Computed values

rVV10 run on AuSb₂GaTe₅ (P3m1), neutral vacancy on the Ga sublattice (V_Ga), 36-atom host supercell finished: average outward breathing displacement of the defect's nearest neighbours = 0.004 angstrom, largest displacement of a host atom = 0.316 angstrom
revTPSS run on gold indium selenide (AuInSe₂) (R3m), neutral vacancy on the Au sublattice (V_Au), 28-atom host supercell (remark: doubtful: the average over energy may be far from the value at the Fermi level itself, and can even change the other way) finished: average DOS within approximately ±0.4 eV of the Fermi level = 0.202 states/eV per atom
PBEsol+D3(BJ) run on Ga₄Se₃S (P3m1), neutral antisite Ga on the Se sublattice (Ga_Se) (site 1 of 3), 32-atom host supercell (remark: doubtful: the moment doesn't fit the electron count, so bands are partly filled on this k-mesh) finished: computed energy of the lowest unoccupied state relative to the highest occupied state = 0.000 eV
GGA-PBE run on Zn4SnGeSi2N8 (P1) finished: hole effective mass mh* harmonically averaged over directions = 0.625 m0, ΔH_mix relative to Zn₂GeSiN₄ (Pc) and Zn₂SnSiN₄ (Pc) = 0.900 meV/atom